DFT results

Calculations on Ti4CoC4 (space group P4/nmm) with GGA-PBEsol yield a shear modulus of 164 GPa and a modulus of elasticity of 404 GPa.